{"formula": "SrCuIn5", "sg": "C2/c", "xc": "DFT (r2SCAN)", "cell volume per atom [Å3/atom]": 25.6}
{"formula": "TaNb3N6", "sg": "Pmc21", "xc": "DFT (r2SCAN)", "cell volume per atom [Å3/atom]": 10.0}
{"formula": "Al2Be7CoFe2", "sg": "R-3m", "xc": "DFT (r2SCAN)", "cell volume per atom [Å3/atom]": 9.4}
{"formula": "NiMn2Y2", "sg": "Cmce", "xc": "DFT (r2SCAN)", "cell volume per atom [Å3/atom]": 20.7}